Simulation summary

Q: What does VASP (PBEsol with hybrid band edges) give for aluminum-doped 4H-SiC with a doping concentration of 10^17 cm⁻³, annealed at 1200 °C after growth at 1400 °C, an anion share of 1 and a hydrogen pressure of 10^−1 bar (remark: hydrogen from H2 or its compound with the anion, whichever gives it the lower chemical potential; an upper limit)?
A: The log10 of the compensating charge concentration in cm⁻³ is 12.

Q: What does HSE (33% exact exchange) defect energies with PBEsol corrections in mass action give for GaAs, doped with 10^15.5 cm⁻³ Be and 10^18.2 cm⁻³ N, grown at 600 °C with anion share 0.5 (remark: an upper limit)?
A: The log10 of the compensating charge concentration in cm⁻³ is 12.

Q: What does VASP (PBEsol with hybrid band edges) give for Ga-doped Ge with a doping level of 10^19.5 cm⁻³ and a growth temperature of 600 °C (remark: an upper limit)?
A: The log10 of the compensating charge concentration in cm⁻³ is 12.

Q: What does our DFT code (r2SCAN) give for AlSb doped to 10^17.6 cm⁻³ with magnesium, grown at 680 °C in 10^−1 bar of hydrogen with the anion chemical potential a fraction 0.3 of the way from the anion-poor to the anion-rich limit, and subsequently annealed at 450 °C (remark: an upper limit)?
A: The log10 of the compensating charge concentration in cm⁻³ is 12.

Task: estimate the VASP (PBEsol with hybrid band edges) result for SnS doped to 10^18.1 cm⁻³ with sodium, grown at 350 °C in 10^−4 bar of hydrogen with the anion chemical potential a fraction 1 of the way from the anion-poor to the anion-rich limit, and subsequently annealed at 350 °C (remark: hydrogen from H2 or its compound with the anion, whichever gives it the lower chemical potential; an upper limit).
Answer: log10 of the compensating charge concentration in cm⁻³ 12

Q: What does our DFT code (r2SCAN) give for ZnTe with 1% CdTe, doped with 10^17.5 cm⁻³ As, grown at 700 °C with anion share 0 (remark: an upper limit)?
A: The log10 of the compensating charge concentration in cm⁻³ is 12.

Task: estimate the DFT code (r2SCAN) result for silicon alloyed with 28% germanium and grown at 800 °C with 10^19.5 gallium atoms per cubic centimeter (remark: an upper limit).
Answer: log10 of the compensating charge concentration in cm⁻³ 12

Task: estimate the HSE (33% exact exchange) defect energies with mass action result for CuInSe2 with Cd impurities at 10^16 cm⁻³, obtained under growth conditions of T = 900 °C, anion share 1 and Cu share 1.
Answer: log10 of the compensating charge concentration in cm⁻³ 17.93 and dopant chemical potential relative to saturation -1.13 eV